DFT results

Calculations on InSbS in C2/m with r2SCAN+rVV10 yield a V/N of 30 A^3/atom.
With r2SCAN+rVV10, we obtain for KCu3S2 in R-3m a total magnetic moment per atom of 0.0 μB/atom.
With DFT (r2SCAN), we obtain for NbSi2N4 in R3m a ρ of 4.41 g/cm3, an energy above the convex hull of competing phases of 112 meV atom⁻¹ and a D(E_F) of 0.11 per eV per atom.
With r2SCAN, harmonic, we obtain for GaNiTa in Pnma a phonon cutoff frequency from r2SCAN of 305 cm^-1, a lowest cell-doubling phonon frequency (r2SCAN, negative if imaginary) of 56 cm^-1, a r2SCAN first phonon gap ω_top/ω_bottom (no gap = 1) of 1.08, an RMS displacement of Ni along one axis at 0 K (r2SCAN) of 0.0399 angstrom, a centroid of the Ni-projected phonon DOS calculated with r2SCAN of 205 cm^-1 and a nickel mean force constant ⟨F⟩ calculated with r2SCAN of 158 N/m.
Calculations on HgIn2Se2 in P-6m2 with DFT (r2SCAN) yield a V/N of 32 A^3/atom.
With AMSET without the carriers' screening of phonons (r2SCAN's bands fitted to HSE06's, with spin-orbit coupling), we obtain for Cu3Au3Nb2Te8 in R3m (temperature: 600, bands: hse06, carriers: holes, doping: 19) an AMSET-predicted Seebeck coefficient α at n_h = 10¹⁹ cm⁻³ and T = 600 K of 363 uV/K.
Calculations on NiSiTe in Pbca with DFT (r2SCAN) yield a V/N of 18 A^3/atom.
Calculations on K4O2F2 in C2/m with r2SCAN+rVV10 yield a calculated energy gap of 2.7 eV.
With DFT (r2SCAN), we obtain for MoZn3Ga3 in R-3m a calculated energy gap of 0.0 eV.
Calculations on AlRe3O12 in R3c with r2SCANh yield a V/N of 17 A^3/atom.
With r2SCAN+rVV10, we obtain for MgSb2 in I4122 (temperature: 300) a r2SCAN-BTE phonon thermal conductivity at 300 K, maximised over all directions of 4.25 W m-1 K-1, a mean κ_lat at 300 K with no phonon–isotope scattering (r2SCAN phonon BTE) of 3.52 W m-1 K-1, a four-phonon scattering fraction for heat-carrying modes at 300 K from the Boltzmann transport equation with r2SCAN of 11.0 %, a MFP below which phonons contribute 50% of κ_lat at 300 K (r²SCAN, BTE) of 53.0 nm, an aa component of the lattice thermal conductivity tensor at 300 K (BTE with r2SCAN force constants) of 3.10 W m-1 K-1 and a r2SCAN lattice thermal conductivity κ_L in the b direction at 300 K from the phonon Boltzmann equation of 3.10 W m-1 K-1.
With r2SCAN+D4, we obtain for Li2LuCu2Te4 in P-3m1 a ΔH_f of -0.8 eV/atom.
With r2SCAN+U, we obtain for CuCoO2 in P63/mmc (no spin) a calculated energy gap of 1.7 eV.
With DFT (r2SCAN), we obtain for Mo3Ta in Immm a bulk modulus of 257 GPa.
Calculations on the Ti2Bi2O7 (01-13) surface in P3_1 with DFT (r2SCAN) (remark: perhaps lowered by a distortion) yield a surface energy per unit area of 0.8 J m⁻².
Calculations on MnGe3O8 in Cmmm with hybrid DFT (HSE06) yield a total magnetic moment per atom of 0.0 μB/atom.
With Boltzmann equation in the hybrid HSE06, we obtain for Cd2PI in Pna2_1 (temperature: 300) an avg. phonon linewidth/frequency (300 K, BTE, HSE06) of 10.20 %.
Calculations on DyCuAu in I4mm with DFT-PBEsol (remark: 4f levels left out) yield a calculated energy gap of 0.0 eV.
Experiment gives GaP (F-43m) a band gap of 2.24 eV (sphalerite, 298 K). With GW (G₀W₀@r2SCAN), we obtain for cubic GaP (start: r²SCAN) a calculated energy gap of 2.4 eV.
Calculations on the Zr3B4N (01-15) surface in R-3m with DFT-PBEsol yield a surface energy per unit area of 2.9 J m⁻².
Calculations on Mg2ScY in R-3m with DFT (r2SCAN) yield a rigidity modulus of 22 GPa and an E-modulus of 56 GPa.
With DFT (r2SCAN), we obtain for the MnMgS2 (112) surface in P-4m2 a surface energy per unit area of 0.7 J m⁻².
With hybrid DFT (HSE06), we obtain for CaZn2Ti2Ta2O12 in R-3 a calculated smallest direct gap of 5.36 eV, a calculated E_g^SOC of 5.31 eV, a ρ of 6.11 g/cm3 and an energy above the convex hull of competing phases of 28 meV atom⁻¹.
With DFT (r2SCAN), we obtain for the PbZnCs2 (100) surface in Cmcm a surface energy per unit area of 0.1 J m⁻².